Calculated properties

periclase (magnesia), Re(Mg), q = -1 by r2SCAN => displacement of Re from the lattice site 0.00 Å